| Crystal | Method | Remark | 0 K thermochemical limit for the reaction [eV] |
|---|---|---|---|
| polar dissociation of an isolated SiHFClBr molecule to SiHFCl⁺ and Br⁻ by electron impact | CCSD(T)//ωB97X-D3(BJ) | not checked against measurements | 8.84 |